Simulation summary

Task: estimate the PBEsol on r2SCAN geometries result for interstitial Hf in amorphous Si3N4 (defect charge +1, EF at mid-gap, mean over cells (lowest-energy site in each)) (remark: not checked against measurements; a learned potential made the glass; the guest binds to a flaw of the glass in some cells; charge or spin leaves the guest in some cells; this method may prefer other sites).
Answer: solution energy (against bulk Hf) 0.14 eV and solution energy (against a free Hf atom) -6.92 eV

Q: What does RPBE//rev-vdW-DF2 give for the reaction Mo(cyclo[CCHCHCHCH])(Cp)* → Mo(Cp)* + cyclo[CCHCHCHCH]* on Si-terminated hexagonal MoSi2(10-11) (remark: the saddle has no imaginary mode on a rigid slab)?
A: The activation barrier from the adsorbed reactant is 0.27 eV.

Task: estimate the harmonic transition-state theory on RPBE//rev-vdW-DF2 result for the reaction Cu(P(CH3)3)(Cp)* → Cu(Cp)* + P(CH3)3* on Al-terminated θ-CuAl2(001) precovered with 6.6 CH3 per nm² (supercell area of 1.83 nm²) (remark: the surface itself rearranges; the layer rearranges into a higher form than its reference, and a lower one may exist; may be too fast, as any rise to the separated fragments isn't counted).
Answer: log10 of the reaction probability per collision from the gas (300 °C, if the layer doesn't block it) -30.6

Task: estimate the optB88-vdW//rev-vdW-DF2 result for the dissociation of adsorbed SiH2I2 into adsorbed SiHI2 and H on the I-covered, Si-terminated Mo3Si(110) surface (5.9 I nm⁻²) (supercell area of 1.35 nm²) (remark: the same calculation in rev-vdW-DF2 missed its lab check on clean surfaces' barriers; the layer rearranges into a higher form than its reference, and a lower one may exist; any barrier to entering the layer is left out).
Answer: energy of the transition state relative to the gas-phase reactant 0.68 eV

Task: estimate the PBEsol result for the band of the symmetric Al-C stretch of CH3 bonded to Al (one mode per cell) at the reacting site after the step Si-H* + AlMe3 → Si-AlMe2* + CH4 on dimerized Si(100) slab (2×1 reconstruction, one terminal H per dimer atom) (1.2 nm² surface cell) (remark: not checked against measurements; the product may have lower forms).
Answer: infrared intensity (per cell, field normal to the surface) 9.8 km/mol

Task: estimate the r2SCAN result for an O atom (bonded to 1 In and 3 Zn; 3.09 Å from the defect) at interstitial H (charge -1; as a hydroxyl; nearest metals Zn at 2.3 Å, In at 2.5 Å, Ga at 2.8 Å, In at 3.0 Å and Zn at 3.2 Å) in amorphous In-Ga-Zn oxide (In:Ga:Zn = 5:1:6) (remark: not checked against measurements; a learned potential made the glass; it may ionize in a larger cell; metals trap two of the electrons, and in HSE06 such forms are almost never as stable as charge +1; includes a lasting rearrangement of the glass; without the cell's charged background, about 0.2 eV higher per unit of positive charge; with the core hole its sign may differ).
Answer: initial-state O 1s binding-energy shift (relative to its element's mean in the defect-free film) -0.62 eV and initial-state O 1s binding-energy shift (relative to the same atom without the defect) -1.05 eV

Q: What does DD-PBE0 on HSE06 geometries give for the H–C complex (H_i–C_B) in h-boron nitride (spin-1/2 defect with charge +1, symmetry close to C3v, in the experimental host lattice) (remark: this charge is never the stable one)?
A: The net spin on all the B atoms is 0.01 electrons, the net spin on all the C atoms is 0.05 electrons, the net spin on all the H atoms is 0.18 electrons and the net spin on all the N atoms is 0.77 electrons.

Task: estimate the r2SCAN+rVV10 result for the band of the rock of CH3 bonded to N (mixed with the antisymmetric deformation of CH3 bonded to N; Si-N stretch of N bonded to two C and Si; the highest in wavenumber of 4 such; one mode per cell) at the reacting site after the step O-H* + SiMe2(NMe2)2 → O-SiMe(NMe2)2* + CH4 on α-cristobalite SiO2(101) with 4.9 single silanols per nm² (1.6 nm² cell) (remark: the product may have lower forms).
Answer: share of the named motion in the band 48 %

Task: estimate the optB86b-vdW on r2SCAN geometries result for Li diffusion by exchange with a vacancy in cubic ruthenium monosilicide (#221) (Si-site substitutional–vacancy pair, vacancy also on the Si site) (remark: not checked against measurements; may not be converged with the cell's size).
Answer: solute-vacancy binding energy (positive if they attract) -0.32 eV

Task: estimate the r2SCAN with HSE06 band edges result for vanadium substituting for Y in monoclinic YAl3N4 (#8) (ordered alloy, chemical potentials referenced to the elemental phases) (remark: not checked against measurements).
Answer: formation energy with Fermi level in mid gap -0.44 eV and most stable charge with Fermi level in mid gap 1 e

Q: What does harmonic transition-state theory on r2SCAN+rVV10//rev-vdW-DF2 give for Al(N(CH3)3)* → Al* + N(CH3)3* on Al-terminated NiAl(100) (remark: the same calculation in rev-vdW-DF2 missed its lab check on barriers)?
A: The log10 of the forward rate constant in s⁻¹ (200 °C) is 3.1, the log10 of the forward rate constant in s⁻¹ (300 °C) is 4.9, the log10 of the forward rate constant in s⁻¹ (400 °C) is 6.2 and the log10 of the backward rate constant in s⁻¹ (300 °C, per site at unit coverages) is 5.9.

Q: What does rev-vdW-DF2//r2SCAN+rVV10 give for the reaction Cl(g) → Cl(surface) on (11-20) face of 4H-SiC, initially bare, after uptake of 18.6 Cl per square nanometre (1.07 nm² supercell) (remark: r2SCAN+rVV10 missed its lab check on metals; a rebuilt layer, which a real surface needn't reach)?
A: The mean reaction energy (from zero up to this coverage) is -2.87 eV.

Task: estimate the r2SCAN+rVV10 result for the reaction Ge-H* + ZrCl4 → Ge-ZrCl3* + HCl (ligand exchange on a hydrogen-ended surface) on Ge(100)-(2×1), with one H on each dimer atom (1.28 nm² cell).
Answer: zero-point correction to the activation barrier (from the adsorbed state) -0.06 eV, zero-point correction to the transition-state energy (relative to the separated reactants) -0.05 eV, zero-point correction to the adsorption energy before reaction 0.01 eV and zero-point correction to the reaction energy (from the separated reactants to the separated products) -0.04 eV

Q: What does r2SCAN+rVV10 give for a shorted capacitor of polar (Pca21) Hf0.5Zr0.5O2 (001) between W(110) electrodes (8 cation planes thick, ordered alloy, bcc W strained to fit the film, abrupt single-domain model, polarization counted from cubic fluorite, polarized from bottom to top, with one added H atom between cation planes 3 and 4 from the bottom, one per 79 Å², neutral cell) (remark: not checked against measurements)?
A: The formation energy of the added H (relative to H2 at 0 K, uncorrected) is 1.10 eV, the number of electrons that the defect gives the bottom electrode's own atoms (Bader) is 0.15, the number of electrons that the defect gives the top electrode's own atoms (Bader) is 0.08 and the Bader charge of the added H is 0.61 e.

Q: What does rev-vdW-DF2 give for SiH3CH3 on Si-terminated tetragonal WSi2(112) at an initial Si adatom coverage of 14.5 × 10¹⁴ cm⁻² (supercell area of 1.24 nm²) (remark: the surface itself rearranges; the layer rearranges into a lower form than its reference; an adsorbed state may be short-lived; the search may have missed a lower arrangement of the layer)?
A: The net Bader charge on the adsorbate is -0.03 e, the work function change on adsorption is -0.05 eV and the highest harmonic wavenumber of the adsorbate is 3018 cm-1.

Task: estimate the PBE0-D3(BJ)/SMD//B3LYP-D4 result for HF2⁻-mediated Sc–O bond scission in the Sc2O3 model cluster Sc(OH)2(H2O)-OSc(OH)2(H2O) in water (3 additional explicit waters, etchant concentration 1 mol/L, via initial coordination of the entering group to the metal) (remark: this method missed its lab check; includes the metal's uptake of water; the metal may hold too few waters; forms with a further bridge, which can be much lower, were left out).
Answer: Gibbs energy of the product complex relative to the separated reactants (25 °C) -91.0 kJ/mol

Q: What does PBEsol give for the band of the Si-H stretch of SiH bonded to three Ru (one mode per cell) at the reacting site before the step Cl* + SiH3* → SiH3Cl (earlier: SiH3Cl dissociates at its bond to Cl) on bare Ru(0001) (1.0 nm² cell) (remark: such values missed their lab check in r2SCAN+rVV10)?
A: The harmonic wavenumber is 2138 cm-1.

Task: estimate the LAK on r2SCAN geometries result for an O atom (bonded to 1 Ga and 2 Zn; to 1 Ga and 3 Zn without the defect; 1.98 Å from the defect) at interstitial H (charge -1; as a hydroxyl; nearest metals Zn at 2.5 Å, Ga at 2.5 Å, Zn at 2.6 Å, Zn at 2.7 Å and Zn at 3.0 Å) in gallium zinc oxide (amorphous, 1 Ga per 2 Zn) (remark: such values missed their lab check; a learned potential made the glass; metals trap two of the electrons, and in HSE06 such forms are almost never as stable as charge +1; includes a lasting rearrangement of the glass).
Answer: quadrupole coupling C_Q of ¹⁷O 4.24 MHz

Task: estimate the HSE06 on r2SCAN geometries result for an O atom (neighbours Ga at 1.84 Å (which has 4 O), Ga at 1.89 Å (4 O), Zn at 2.01 Å (4 O); H at 2.19 Å; 2.19 Å from the defect) at interstitial H (charge -1; as H on metal; nearest metals In at 1.7 Å, Ga at 1.8 Å, Ga at 2.5 Å, Zn at 3.1 Å and Ga at 3.4 Å) in amorphous In-Ga-Zn oxide (In:Ga:Zn = 1:2:1) (remark: such values missed their lab check; a learned potential made the glass; usually not the lowest form at this charge; includes a lasting rearrangement of the glass).
Answer: quadrupole coupling C_Q of ¹⁷O -4.96 MHz and field-gradient asymmetry η 0.61

Task: estimate the DD-r2SCAN result for Cr substituting for Sn (Cr_Sn) in rutile tin dioxide (#136) (most favourable atomic arrangement for each defect charge) (remark: the supercell may bias an open shell's anisotropy; not checked against measurements).
Answer: lowest principal value of the elastic dipole (positive if it expands the crystal) (charge 0) -13.2 eV, middle principal value of the elastic dipole (positive if it expands the crystal) (charge 0) -12.0 eV and highest principal value of the elastic dipole (positive if it expands the crystal) (charge 0) -9.8 eV

Task: estimate the LAK with a full core hole on r2SCAN geometries result for an O atom (neighbours Ga at 1.85 Å (which has 4 O), Ga at 1.86 Å (4 O), Ga at 1.92 Å (5 O)) in Ga2O3 in the amorphous phase (pristine structure from quench run 5, 1 eV line broadening, absolute energy scale set by the measured peak of ZnO) (remark: such values missed their lab check; a learned potential made the glass).
Answer: onset of the O K-edge absorption (where the cross-section reaches 0.25 Mb) 533.11 eV, centroid of the O K-edge absorption (over 528 to 548 eV) 538.74 eV, peak energy of the O K-edge absorption (1st of 2 peaks) 534.7 eV and peak energy of the O K-edge absorption (2nd of 2 peaks) 538.5 eV

Task: estimate the r2SCAN+rVV10 on r2SCAN geometries result for interstitial Rh in amorphous Na2Si2O5 (mean of per-cell minimum-energy sites) (remark: not checked against measurements; a learned potential made the glass).
Answer: transition level above valence band (+2/+1) 1.76 eV and transition level above valence band (+1/-1) 2.89 eV

Q: What does PBEsol ΔSCF on r2SCAN geometries give for the Zr–Ti complex (Zr_Al–Ti_Al) in 2H-aluminum nitride (charge -2, atom: Ti with 4 N at 2.05 to 2.10 Å and 1 Zr at 2.60 Å, part of the defect) (remark: such values missed their lab check, which had only other elements; less sure, as charge may have moved towards the hole)?
A: The core-level Ti 2p binding-energy shift (relative to Ti on Al's site at charge +1) is -4.75 eV.

Q: What does harmonic transition-state theory on rev-vdW-DF2 give for Cl loss from adsorbed IrCl(CO)3 to give Ir(CO)3* and Cl* on the Al/Ir termination of IrAl(110) in the presence of preadsorbed Ir (15.6 atoms nm⁻²) (supercell area of 1.02 nm²) (remark: this method missed its lab check on clean surfaces' barriers; it may split as it lands; may be too fast, as any rise to the separated fragments isn't counted)?
A: The log10 of the forward rate constant in s⁻¹ (200 °C) is 11.4, the log10 of the forward rate constant in s⁻¹ (300 °C) is 11.6 and the log10 of the forward rate constant in s⁻¹ (400 °C) is 11.8.

Q: What does r2SCAN give for Pt diffusion by exchange with a vacancy in hexagonal Ti2AlN (#194) (Al-site substitutional–vacancy pair, vacancy also on the Al site) (remark: not checked against measurements; activation energies built on it missed their lab check)?
A: The migration barrier (within the (001) plane) is 0.89 eV and the top of the highest hop in which the guest moves (above the lowest guest-vacancy pair) is 0.82 eV.

Task: estimate the rev-vdW-DF2 result for the reaction CH3CHC* → CH2CHC* + H* on Si/Ti-terminated Ti5Si3(0001) (remark: the program warned about an electronic state; the barrier may be too low, as DFT didn't follow the whole path).
Answer: C-H distance in the transition state (breaking bond) 1.78 Å, magnitude of the transition state's imaginary frequency (rigid slab) 413 cm-1, net Bader charge on the adsorbate in the transition state -1.61 e and zero-point correction to the forward barrier -0.16 eV

Task: estimate the HSE06 on r2SCAN geometries result for an O atom (bonded to 1 In, 1 Ga and 2 Zn; 3.70 Å from the defect) at an O vacancy with one H 2.9 Å away (charge -1; as H on metal; the missing O was bonded to 2 Ga and 1 Zn; the metals nearest to the vacant site are In at 2.1 Å, In at 2.1 Å, Zn at 2.2 Å, Zn at 3.3 Å and Ga at 3.4 Å) in non-crystalline In–Ga–Zn oxide with [In]:[Ga]:[Zn] = 2:1:2 (remark: such values missed their lab check; a learned potential made the glass; it may ionize in a larger cell; metals trap two of the electrons, and in HSE06 such forms are almost never as stable as charge +1; includes a lasting rearrangement of the glass).
Answer: quadrupole coupling C_Q of ¹⁷O -2.26 MHz

Q: What does RPBE on r2SCAN geometries give for Pt migration by the vacancy mechanism in CoSi2 (Fm-3m) (starting from Pt on Si's site and a vacancy of Si, whose lowest pair has Pt moved to Co's site) (remark: the same calculation in r2SCAN missed its lab check; a structure wasn't relaxed in its final electronic state; an upper bound)?
A: The activation energy of diffusion at a fixed vacancy concentration is 0.98 eV.

Task: estimate the r2SCAN result for an O atom (bonded to 3 In and 1 Zn; 2.88 Å from the defect) at an O vacancy holding one H (charge -1; as H on metal; the missing O was bonded to 3 In and 1 Ga; nearest metals Ga at 1.6 Å, In at 1.8 Å, In at 2.3 Å, In at 2.7 Å and In at 3.4 Å) in amorphous In-Ga-Zn oxide (In:Ga:Zn = 3:1:1) (remark: such values missed their lab check; a learned potential made the glass; metals trap two of the electrons, and in HSE06 such forms are almost never as stable as charge +1).
Answer: quadrupole coupling C_Q of ¹⁷O 2.76 MHz and field-gradient asymmetry η 0.77

Q: What does binary-encounter-Bethe (BEB) theory on G0W0 levels//ωB97X-D3(BJ) give for gaseous RuH2F (name: fluorodihydridoruthenium) (remark: not checked against measurements; a species has a lower, rearranged form)?
A: The total electron-impact ionization cross section at 70 eV is 8.25 Å², the total electron-impact ionization cross section at 100 eV is 8.23 Å², the total electron-impact ionization cross section at 200 eV is 6.89 Å², the total electron-impact ionization cross section at 500 eV is 4.25 Å² and the total electron-impact ionization cross section at 1000 eV is 2.63 Å².

Task: estimate the HSE06 result for Co substituting for Ti (Co_Ti) in rutile titanium dioxide (total magnetic moment 2 μB for q = +1 and 1 μB for q = 0) (remark: one charge is never the lowest (negative U); the same atoms are lower as another defect; depends on the cell's size; such energies were too low in their lab check).
Answer: vertical emission energy if radiative (electron capture at charge +1) 1.77 eV

Q: What does DD-PBE0 on HSE06 geometries give for P on Si's site next to P on Si's site in Si2N2O (Cmc21) (charge +1, spin 1/2, about C1 symmetry, nucleus: P with 3 N at 1.66 to 1.67 Å, part of the defect and with the most spin) (remark: this charge is never the stable one; the isotropic part lacks core polarization)?
A: The isotropic ³¹P hyperfine coupling a is 3536 MHz and the axial ³¹P hyperfine coupling b (A∥ = a + 2b) is 184 MHz.